First-principles data

Rb2NaOsO6 in Fmm2
functional: r2SCAN
largest atomic moment: 0.80 μB
magnetisation: 0.00 T
lead of parallel spins over the best other order: -1 meV per magnetic atom

CeGaSi2 in P-3m1
functional: r2SCAN
largest atomic moment: 0.88 μB
magnetisation: 0.14 T
size of the spin polarisation at Fermi level: 48 %

Cs2LiCrCl6 in P-3m1
functional: r2SCAN+U+rVV10
largest atomic moment: 2.74 μB
magnetisation: 0.00 T
lead of parallel spins over the best other order: -1 meV per magnetic atom

Eu2CoSi2O7 in P-421m
functional: r2SCANh
largest atomic moment: 6.80 μB
magnetisation: 0.78 T
lead of parallel spins over the best other order: -13 meV per magnetic atom

CaCu3Co4O12 in Im-3
functional: r2SCAN+U
largest atomic moment: 0.06 μB
magnetisation: 0.03 T
size of the spin polarisation at Fermi level: 32 %
lead of parallel spins over the best other order: 12 meV per magnetic atom

Rb2CoMnO4 in I-4
functional: r2SCAN
largest atomic moment: 2.86 μB
magnetisation: 0.00 T
size of the spin polarisation at Fermi level: 100 %
lead of parallel spins over the best other order: -296.8 meV per magnetic atom

Cr2V3Se6 in P312
functional: r2SCAN
remark: the magnetic order is undecided
largest atomic moment: 3.03 μB
magnetisation: 0.17 T
lead of parallel spins over the best other order: -74 meV per magnetic atom

Cs2Ag2F5 in P4/mmm
functional: r2SCAN
remark: the magnetic order is undecided
largest atomic moment: 0.19 μB
magnetisation: 0.00 T
size of the spin polarisation at Fermi level: 0.0 %
lead of parallel spins over the best other order: -1 meV per magnetic atom

Mn2TlSbTe in I4mm
functional: r2SCAN
largest atomic moment: 4.17 μB
magnetisation: 0.00 T
lead of parallel spins over the best other order: -335.6 meV per magnetic atom

Sr4Cu5O10 in P-1
functional: r2SCAN+rVV10
largest atomic moment: 0.62 μB
magnetisation: 0.00 T
lead of parallel spins over the best other order: -7 meV per magnetic atom

AgCo3CrSe5 in P3m1
functional: r2SCAN
largest atomic moment: 2.96 μB
magnetisation: 0.00 T
lead of parallel spins over the best other order: -103 meV per magnetic atom

RbPd2F5 in Imma
functional: r2SCAN
largest atomic moment: 1.36 μB
magnetisation: 0.00 T
lead of parallel spins over the best other order: -16 meV per magnetic atom